1. the gas-phase abstraction Nb(CH3)3Cl2 + SiH3 → Nb(CH3)3Cl + SiH3Cl: CCSD(T)//ωB97X-D3(BJ) (remark: the same calculation in ωB97M-V missed its lab check on transition metals' reaction enthalpies) ΔH of reaction at 298 K -72.4 kJ mol⁻¹
2. gas-phase reaction AlMe2(NEt2) → AlMe2(NHEt) + C2H4: ωB97M(2)//PBE0-D3(BJ) (remark: not checked against measurements) enthalpy change of the reaction at 298 K 72.9 kJ mol⁻¹
3. the gas-phase reaction SiI3N(C(CH3)(NCH(CH3)2))(CH(CH3)2) → SiI3NHCH(CH3)2 + CH3CH(CH3)NCCH2: CCSD(T)//PBE0-D3(BJ) (remark: not checked against measurements) molar reaction enthalpy at 298 K 148.1 kJ mol⁻¹
4. the gas-phase reaction SiMe(NMe2)3 + H2O → Si(NMe2)3(OH) + CH4: ωB97M-V//PBE0-D3(BJ) enthalpy change of the reaction at 298 K -115.1 kJ mol⁻¹, G(products) − G(reactants) at 298 K and 1 bar -113 kJ mol⁻¹, G(products) − G(reactants) at 500 K and 1 bar -112 kJ mol⁻¹, G(products) − G(reactants) at 700 K and 1 bar -111 kJ mol⁻¹
5. gas-phase protolysis Mo(N(CH3)2)4 + CH3OH → Mo(N(CH3)2)3(CH3O) + HN(CH3)2: PW6B95-D3(BJ)//ωB97X-D3(BJ) (remark: the same calculation in ωB97M-V missed its lab check on transition metals' reaction enthalpies) ΔH of reaction at 298 K -16.5 kJ mol⁻¹
6. the gas-phase reaction Al(CH3CH(CH2)CH3)2(iPr-amd) → Al(CH3CH(CH3)NC(CH3)NCHCH3)(CH3CH(CH2)CH3)2 + CH3, iPr-amd: N,N'-diisopropylacetamidinate: ωB97M(2)//PBE0-D3(BJ) (remark: not checked against measurements) molar reaction enthalpy at 298 K 332.3 kJ mol⁻¹
7. gas-phase reaction Cu(hfac)2 → Cu(hfac) + hfac, hfac: hexafluoroacetylacetonate: RPBE//PBE0-D3(BJ) (remark: not checked against measurements) molar reaction enthalpy at 298 K 260.7 kJ mol⁻¹
8. gas-phase reaction Hf(CH3)2Cp2 + Si(OH)2(OSiH3)2 → Hf(OSi(OH)(OSiH3)2)(CH3)2Cp + CpH, second reactant: a molecular model of a geminal silanol; surface modeled: silica: PBE0-D3(BJ)//ωB97X-D3(BJ) (remark: not checked against measurements) ΔH of reaction at 298 K -12.9 kJ mol⁻¹
9. gas-phase reaction La(tBu)3 → LaH(tBu)2 + Me2C=CH2: PBE0-D3(BJ) (remark: not checked against measurements) enthalpy change of the reaction at 298 K 108.5 kJ mol⁻¹, reaction entropy at 298 K and 1 bar 190 J/(mol K)
10. gas-phase reaction Mg(OiPr)2 → MgH(OiPr) + Me2CO: ωB97M(2)//PBE0-D3(BJ) (remark: not checked against measurements) enthalpy change of the reaction at 298 K 150.7 kJ mol⁻¹
11. gas-phase reaction Ru(C2H5)Cp(CO)2 + cyclo[OSiH2OSiH2] → Ru(OSiH2OSiH2CH2CH3)Cp(CO)2, second reactant: a molecular model of a siloxane ring of two Si; surface modeled: silica: ωB97M-V//ωB97X-D3(BJ) (remark: not checked against measurements) ΔH of reaction at 298 K -39.0 kJ mol⁻¹, ΔG_rxn (100 °C, 1 bar) 16.9 kJ mol⁻¹, ΔG_rxn (200 °C, 1 bar) 33.4 kJ mol⁻¹, ΔG_rxn (300 °C, 1 bar) 50.0 kJ mol⁻¹, ΔG_rxn (400 °C, 1 bar) 66.6 kJ mol⁻¹
12. gas-phase reaction CrO2(OiPr)2 → CrO2H(OiPr) + Me2CO: r2SCAN-D4//PBE0-D3(BJ) (remark: not checked against measurements) enthalpy change of the reaction at 298 K 156.4 kJ mol⁻¹